Simulation summary

Compound	Space group	Method	Average volume per atom [Å^3/atom]
tetragonal LaRu₂As₂	I4/mmm	r2SCAN	19.1